Simulation summary

LaInAl (space group P-6m2)
functional: r2SCAN meta-GGA
field gradient Vzz (La): 2.26 ×10²¹ V/m²
field gradient's asymmetry (La): 0.00
quadrupole coupling size (La): 11.3 MHz
highest NQR line (La): 2.42 MHz
field gradient Vzz (In): 2.02 ×10²¹ V/m²
field gradient's asymmetry (In): 0.00

InCu4Y5 (space group P4/mmm)
functional: r2SCAN meta-GGA
formation energy: -0.30 eV per atom

Am3ScO6 (space group R-3)
functional: r²SCAN shifted to the HSE06 gap
refractive index at 589 nm (across c): 2.73
refractive index at 589 nm (along c): 2.56

Ba6ZnCo5Si6O24 (space group P1)
functional: HSE06 hybrid DFT
sizes of the largest moments within atomic spheres (Co): 2.51 μB

Ac2PH2I (space group P-3m1)
functional: HSE06 hybrid DFT
calculated band gap: 2.21 eV

Fe2W (space group Fd-3m)
functional: r2SCAN meta-GGA
permittivity at 633 nm (ε1): 10
permittivity at 633 nm (ε2): 31

K3Lu(PO4)2 (space group P21/m)
functional: r²SCAN shifted to the HSE06 gap
onset of direct absorption at 1 per μm: 7.75 eV
calculated onset above band gap: 0.69 eV
onset of direct absorption at 10 per μm: 8.17 eV
direct absorption at 589 nm: 0.00 per μm
efficiency of an ideal solar cell 0.5 μm thick by direct absorption: 0.0 %

Cu2PtSr (space group R3m)
functional: r2SCAN meta-GGA
plasma frequency: 4.93 eV
rms Fermi velocity: 7.35 ×10⁵ m/s
resistivity times mean free path: 15.5 ×10⁻¹⁶ Ω m²
lowest plasma frequency: 3.44 eV
highest plasma frequency: 5.53 eV
resistivity times mean free path along best axis: 12.6 ×10⁻¹⁶ Ω m²